Calculated properties

Formula & Symmetry & Functional & Magnetic moment per atom [μB/atom] \\
\hline
Ni3O4 & #65 & r2SCAN meta-GGA & 0.00 \\